First-principles data

With DFT-PBEsol, we obtain for a neutral sulfur antisite on the molybdenum site in a sheet of MoW₂S₆ (36-atom cell) an ionization potential (IP) of 5.35 eV.
Calculations on a sheet of Mo4S6TeSe with WC (remark: doubtful) yield an ionization potential (IP) of 5.68 eV.
Calculations on the In₂AlSb₃ (100) surface [I4̄m2] (9.1 Å film) with hybrid DFT (HSE06) yield an ionization potential (IP) of 5.03 eV.
Calculations on the (110) face of aluminum antimonide (AlSb) [F4̄3m] (8.7 Å film) with RPBE+D3 yield an ionization potential (IP) of 4.62 eV. When the (110) surface of AlSb (F-43m) is measured, the ionisation energy is 5.22 eV (single crystal, (110) face, 2e+17 carriers per cm³, 300 K, p-type, photoemission threshold).
Calculations on the phenacite-type germanium nitride (0001) surface (7.7 Å film) with DFT (LDA) yield an ionization potential (IP) of 6.25 eV.
Calculations on the (001) surface of rock-salt NaF [Fm-3m] (11.6 Å film) with SCAN yield an ionization potential (IP) of 7.23 eV.
Calculations on the (110) face of silicon (Si) [C2/m] (13.9 Å film, hydrogen-capped) with DFT (r2SCAN) yield an ionization potential (IP) of 4.84 eV.
Calculations on the ilmenite-type magnesium metagermanate (0001) surface (4.6 Å film) with DFT-PBEsol yield an ionization potential (IP) of 5.08 eV.
Calculations on the (001) face of silver carbonate (Ag₂CO₃) [P2₁/m] (4.9 Å film) with DFT (r2SCAN) yield an ionization potential (IP) of 5.92 eV.
With HSE06@PBE, we obtain for the ordered RbBr₀.₅I₀.₅ (110) surface [P4/mmm] (7.1 Å film) an ionization potential (IP) of 6.47 eV.
With DFT-PBE, we obtain for the (10-10) surface of cinnabar HgTe [P3121] (10.9 Å film) an ionization potential (IP) of 5.13 eV. In experiments on HgTe (F-43m), the ionisation energy is 5.5 eV (photoelectric threshold).
With RPBE, we obtain for a sheet of zirconium diselenide (ZrSe₂) an ionization potential (IP) of 5.39 eV.
With DFT-PBE, we obtain for a sheet of ordered InSe₀.₅S₀.₅ (remark: doubtful) an ionization potential (IP) of 6.24 eV.
Calculations on the (110) surface of chalcopyrite AgGaSe2 [I-42d] (6.3 Å film) with HSE06@PBE yield an ionization potential (IP) of 6.41 eV.
With DFT (r2SCAN), we obtain for a sheet of MoPBr (remark: doubtful) an ionization potential (IP) of 3.51 eV.
Calculations on the (11-20) surface of MgZnSSe [R3m] (10.0 Å film) with PBE+D3(BJ) yield an ionization potential (IP) of 5.89 eV.
Calculations on the monoclinic hafnium oxide (010) surface [P2₁/c] (7.7 Å film) with optB88-vdW yield an ionization potential (IP) of 3.85 eV.
Calculations on the rutile magnesium fluoride (001) surface [P4₂/mnm] (6.2 Å film) with HSE06@PBE yield an ionization potential (IP) of 10.19 eV.
Calculations on the (110) surface of ZrTiO4 [Pmc21] (7.1 Å film) with DFT-PBE yield an ionization potential (IP) of 7.45 eV.
Calculations on a sheet of Zn₂PI with DFT-PBEsol (remark: doubtful) yield an ionization potential (IP) of 3.88 eV.
With vdW-DF-cx, we obtain for a sheet of WAsBr (under +2% of biaxial strain in its plane) (remark: doubtful) an ionization potential (IP) of 6.09 eV.
Calculations on the (110) surface of Cs2MoTlF6 [Fm-3m] (6.8 Å film) with DFT-PBE yield an ionization potential (IP) of 2.93 eV.
With HSE06@PBE, we obtain for a sheet of ordered WS₀.₅Se₁.₅ [C2/m] (1 layer) (remark: doubtful) an ionization potential (IP) of 5.22 eV.
With SCAN, we obtain for a sheet of MoSSe [P3̄m1] (3 layers) (remark: doubtful) an ionization potential (IP) of 4.76 eV.
Calculations on the ordered Cd₀.₅Zn₀.₅S₀.₅Se₀.₅ (112̄0) surface [P3m1] (4.0 Å film) with DFT-PBE yield an ionization potential (IP) of 6.09 eV.
Calculations on the (11-20) surface of In2GaN3 [P3m1] (3.4 Å film) with PBE+D3(BJ) yield an ionization potential (IP) of 5.49 eV.
With DFT-PBE, we obtain for a sheet of Y₂Te₂S an ionization potential (IP) of 5.69 eV.
With r²SCAN+D4, we obtain for the ordered Mg₀.₂Cd₀.₂Hg₀.₆S (100) surface [Imm2] (8.3 Å film) an ionization potential (IP) of 5.99 eV.
Calculations on the B1 rubidium chloride (001) surface (6.5 Å film) with vdW-DF-cx yield an ionization potential (IP) of 5.81 eV.
Calculations on the ordered Sn₀.₅Si₀.₅O₂ (010) surface [Cmmm] (6.4 Å film) with DFT (LDA) yield an ionization potential (IP) of 8.00 eV.
With DFT-PBEsol, we obtain for the Ga₂AlSb₃ (110) surface [C222₁] (17.4 Å film) an ionization potential (IP) of 4.66 eV.
Calculations on a sheet of platinum disulfide (PtS₂) [P3̄m1] (1 layer) with rSCAN yield an ionization potential (IP) of 6.73 eV.